{"formula": "PdCuIn4", "sg": "#97", "xc": "r2SCAN", "DOS within ~0.4 eV of E_F [states/eV per atom]": 0.375}
{"formula": "Hf3Pt4Si4", "sg": "#12", "case": "substitutional Ga on the Si site (next to 3 Hf and 6 Pt), 1 in 12", "xc": "mBEEF", "DOS within ~0.4 eV of E_F [states/eV per atom]": 0.300}
{"formula": "TiRh2Al8", "sg": "#71", "case": "substitutional Ag on the Rh site, 1 in 6", "xc": "MS-PBEl", "DOS within ~0.4 eV of E_F [states/eV per atom]": 0.281}
{"formula": "Zr2V3Al", "sg": "#166", "case": "substitutional Mo on the Zr site, 25% Mo", "xc": "HSE06", "DOS within ~0.4 eV of E_F [states/eV per atom]": 0.961}
{"formula": "Mo3Pt2Cu3", "sg": "P-4m2", "case": "neutral Mo-on-Cu antisite (next to 4 Cu, 4 Mo and 4 Pt), 32-atom cell", "xc": "r2SCAN", "DOS within ~0.4 eV of E_F [states/eV per atom]": 0.587}
{"formula": "Mn2Fe2Co", "sg": "#139", "case": "neutral Co-on-Fe antisite, 25-atom cell", "xc": "PBEsol", "DOS within ~0.4 eV of E_F [states/eV per atom]": 1.235, "near-E_F spin polarization [%]": 12.73, "total magnetization of the cell [μ_B]": 42.95, "maximum atom-resolved spin moment [μ_B]": 2.541}
{"formula": "ScZr4N4", "sg": "#87", "case": "substitutional In on the Sc site, 1 in 4", "xc": "HSE06", "DOS within ~0.4 eV of E_F [states/eV per atom]": 0.316}
{"formula": "Ir2Ni", "sg": "#139", "case": "substitutional Au on the Ni site, 1 in 9", "xc": "HSE06", "DOS within ~0.4 eV of E_F [states/eV per atom]": 0.615}
{"formula": "Zr6AlGaN2", "sg": "#38", "xc": "PBEsol", "DOS within ~0.4 eV of E_F [states/eV per atom]": 0.609, "formation energy referenced to the Cmcm phases of Zr3AlN and Zr3GaN [meV/atom]": 0.360}
{"formula": "LaY3Zn3Ga", "sg": "R3m", "xc": "r2SCAN", "DOS within ~0.4 eV of E_F [states/eV per atom]": 0.765, "VRH shear modulus G [GPa]": 33.27, "E_VRH [GPa]": 84.37, "formation energy referenced to the R-3m phases of La4Zn3Ga and Y4Zn3Ga [meV/atom]": 22.71, "Voigt-Reuss-Hill Poisson ratio ν_VRH": 0.268, "v_L (polycrystal) [km/s]": 4.223}
{"formula": "FeGa5", "sg": "#140", "xc": "PBEsol", "DOS within ~0.4 eV of E_F [states/eV per atom]": 0.589, "near-E_F spin polarization [%]": -25.32, "maximum atom-resolved spin moment [μ_B]": 0.693}
{"formula": "Ti3Ru", "sg": "#63", "xc": "optB86b-vdW", "DOS within ~0.4 eV of E_F [states/eV per atom]": 1.069}